Simulation summary

Ba₂Au₆AgZn (C2/m) | PBEsol | V/N: 24.5 Å^3/atom
HfCo₄As₂ (P4₂/mnm), Si replacing As (Si_As), site fraction 1/8 | PBEsol | substitution energy E_sub: -0.68 eV
MoCo₃Si₅ (I-4m2), neutral Si on the Co site (Si_Co) (next to 8 Si), supercell size: 36 atoms | optPBE-vdW | DOS within ~0.4 eV of EF: 0.356 states/eV per atom
Ta2Rh3 (Fdd2), (100) surface, 9.4 Å film | r2SCAN+SOC (remark: doubtful: it includes the strain energy of another functional's geometry) | surface energy σ: 2.54 J/m²
CsCl-type RuAl, Mn replacing Al (Mn_Al), site fraction 1/16 | TM (remark: doubtful) | total spin magnetic moment of the cell: 2.298 Bohr magnetons
InGaAl₄Sb₂As₄ (Cm) | GAM | InGaAl₄Sb₆–InGaAl₄As₆ mixing energy (Cm endmembers as reference): 17.64 meV atom⁻¹
MgCd₃Zn₂O₆ (Cm), neutral O vacancy (V_O) (site 6 of 6), 24-atom cell, chemical potentials of the pure elements | r2SCAN+D4 | defect formation enthalpy ΔHf: 3.40 eV
Hf2N2Se (Immm), (100) surface, 7.1 Å film | r2SCAN | VBM depth below vacuum: 4.22 eV